Task: estimate the r2SCAN+rVV10 result for TlI (001) grown on hexagonal BN (0001).
Answer: work of interfacial separation 0.276 J m⁻², shortest nearest-neighbour distance across the interface 3.50 Å and interface dipole barrier 0.337 eV

Q: What does r2SCAN+rVV10 with HSE06 band edges give for 1L-In2Se3-down/1L-SnSe<sub>2</sub> (remark: unreliable, as it has next to no gap; this method failed a lab check: barrier for holes)?
A: The ΔE<sub>v</sub> (SnSe<sub>2</sub> relative to In<sub>2</sub>Se<sub>3</sub>-down) is -0.956 eV.

Task: estimate the r2SCAN result for Sn on Ga2AsSb(001).
Answer: interface energy per unit area 0.435 J m⁻²

Task: estimate the r2SCAN+rVV10 result for Ti<sub>5</sub>Si<sub>4</sub> (001) grown on PtSb (10-11).
Answer: work of interfacial separation 3.31 J m⁻², shortest nearest-neighbour distance across the interface 2.37 Å and contact potential V<sub>c</sub> -1.40 eV

Q: What does r2SCAN+rVV10 with HSE06 band edges give for InP (100) with a SiSe<sub>2</sub> (010) overlayer?
A: The ΔE<sub>v</sub> (SiSe<sub>2</sub> relative to InP) is -1.86 eV and the ΔE<sub>c</sub> (SiSe<sub>2</sub> relative to InP) is -0.583 eV.

Q: What does r2SCAN give for TiY/HfO<sub>2</sub> (remark: a learned potential made the glass; this method failed a lab check: effective work function on HfO₂)?
A: The effective gate work function φ<sub>m</sub>,eff is 3.31 eV.

Q: What does r2SCAN+rVV10 with HSE06 band edges give for BaO<sub>2</sub> (110) with a Ge<sub>2</sub>As<sub>2</sub>Te<sub>5</sub> (0001) overlayer?
A: The ΔE<sub>v</sub> (Ge<sub>2</sub>As<sub>2</sub>Te<sub>5</sub> relative to BaO<sub>2</sub>) is 0.820 eV and the ΔE<sub>c</sub> (Ge<sub>2</sub>As<sub>2</sub>Te<sub>5</sub> relative to BaO<sub>2</sub>) is -2.59 eV.

Task: estimate the r2SCAN+rVV10 with HSE06 band edges result for 1L-PbI<sub>2</sub>/1L-PtSTe.
Answer: ΔE<sub>c</sub> (PbI<sub>2</sub> relative to PtSTe) -0.511 eV

Task: estimate the r2SCAN+rVV10 with HSE06 band edges result for F-43m ZnSe(111)A on R3m InSe(0001).
Answer: ΔE<sub>v</sub> (ZnSe relative to InSe) 0.649 eV and ΔE<sub>c</sub> (ZnSe relative to InSe) 1.87 eV

Q: What does r2SCAN give for the (211) surface of Ti8W7 in P42/mnm?
A: The surface energy per unit area is 2.61 J m⁻².

Task: estimate the r2SCAN result for an amorphous SiO<sub>2</sub>/HfO<sub>2</sub> stack with an oxide layer whose cations are 75% gadolinium and 25% indium (remark: a learned potential made the glass).
Answer: threshold-voltage change (ΔV<sub>TH</sub>) -0.324 V, added stack thickness Δt 2.60 Å and energy per cation with respect to the bulk crystalline oxide -0.034 eV

Q: What does r2SCAN+rVV10 give for Ti<sub>2</sub>AlN (0001) grown on K<sub>2</sub>SO<sub>4</sub> (100)?
A: The shortest nearest-neighbour distance across the interface is 2.17 Å and the interface dipole barrier is 3.64 eV.

Task: estimate the r2SCAN result for an Al<sub>2</sub>Zr<sub>2</sub>O<sub>7</sub>/GaN stack (remark: a learned potential made the glass).
Answer: insulator density 4.21 g/cm³ and ion-clamped dielectric constant of the insulator 3.60

Q: What does r2SCAN+rVV10 with HSE06 band edges give for an Ag (111)/SrCO<sub>3</sub> (100) Schottky contact (remark: this method failed a lab check: a barrier's change between two metals on one substrate)?
A: The n-type Schottky barrier is 2.97 eV and the p-type Schottky barrier is 3.43 eV.

Task: estimate the r2SCAN+rVV10 result for Pm-3m ScAl3(100) on P42/mnm RuO2(110).
Answer: work of interfacial separation 3.85 J m⁻², shortest nearest-neighbour distance across the interface 1.85 Å and contact potential V<sub>c</sub> -1.83 eV

Task: estimate the r2SCAN+rVV10 result for a film of Ru (0001) on spinel-type ZnGa<sub>2</sub>O<sub>4</sub> (001).
Answer: interfacial distance 1.84 Å

Q: What does a dielectric-dependent hybrid + SOC give for BaZr0.75Ti0.25O3/BaTiO3 on PbSnO3(001)?
A: The ΔE<sub>v</sub> (BaZr<sub>0.75</sub>Ti<sub>0.25</sub>O<sub>3</sub> relative to BaTiO<sub>3</sub>) is -0.628 eV, the calculated energy gap of BaZr<sub>0.75</sub>Ti<sub>0.25</sub>O<sub>3</sub> is 4.38 eV and the calculated energy gap of BaTiO<sub>3</sub> is 3.06 eV.

Q: What does r2SCAN+rVV10 with HSE06 band edges give for BeTe (110) with a Pb<sub>2</sub>O<sub>3</sub> (100) overlayer?
A: The ΔE<sub>v</sub> (Pb<sub>2</sub>O<sub>3</sub> relative to BeTe) is -1.76 eV and the ΔE<sub>c</sub> (Pb<sub>2</sub>O<sub>3</sub> relative to BeTe) is -2.15 eV.

Task: estimate the r2SCAN+rVV10 with HSE06 band edges result for CuGaS<sub>2</sub> (110) with a NaBr (110) overlayer.
Answer: ΔE<sub>v</sub> (NaBr relative to CuGaS<sub>2</sub>) -2.46 eV and ΔE<sub>c</sub> (NaBr relative to CuGaS<sub>2</sub>) 0.694 eV

Q: What does r2SCAN+rVV10 with HSE06 band edges give for 1L ZrSe<sub>2</sub> in contact with TaSe<sub>2</sub> (remark: this method failed a lab check: a barrier's change between two contacts, against spectra)?
A: The n-type Schottky barrier is 0.620 eV and the p-type Schottky barrier is 0.422 eV.

Q: What does r2SCAN+rVV10 give for K<sub>2</sub>S<sub>3</sub> (010) grown on MgS (100)?
A: The work of interfacial separation is 0.519 J m⁻², the shortest nearest-neighbour distance across the interface is 2.75 Å and the interface dipole barrier is -2.06 eV.

Task: estimate the r2SCAN+rVV10 result for P21/m MoTe2(001) on F-43m BAs(110) (remark: this method failed a lab check: work of separation).
Answer: work of interfacial separation 0.276 J m⁻²

Q: What does r2SCAN+rVV10 give for LuIr<sub>2</sub> (100) grown on Ta (110), fit 4?
A: The work of interfacial separation is 4.70 J m⁻², the shortest nearest-neighbour distance across the interface is 2.47 Å and the contact potential V<sub>c</sub> is -0.117 eV.

Q: What does r2SCAN+rVV10 with HSE06 band edges give for TaON (100) with a FeP<sub>2</sub> (010) overlayer?
A: The ΔE<sub>v</sub> (FeP<sub>2</sub> relative to TaON) is 0.931 eV and the ΔE<sub>c</sub> (FeP<sub>2</sub> relative to TaON) is -0.532 eV.